Compound; Space group; Method; Result
S2Se4Sn3; P3m1; HSE06+D3(BJ); calculated electronic band gap 1.35 eV
ordered Sn0.4Ge0.6Se; Immm; PET-OMAD-S (machine-learned potential); average volume per atom 23.4 A^3/atom
Mo5NbRu4; P4/mmm; GAM; average volume per atom 15.4 A^3/atom
Co2Cu; P2/m; MACE-MPA-0 (machine-learned potential); lowest ω_opt(Γ) (< 0 if imaginary) 106.4 cm⁻¹